Calculated properties

According to RPBE, a single Rh adatom at a B step (with a triangular microfacet) of Cu(111) (remark: the adatom is metastable, as it's lower once it enters or rearranges the surface) has an energy at the step's foot relative to the terrace of -0.880 eV.
At the PBEsol level, a single Mo adatom at a B step (with a triangular microfacet) of Pt(111) (remark: the adatom is metastable, as it's lower once it enters or rearranges the surface) shows an energy at the step's foot relative to the terrace of -1.177 eV.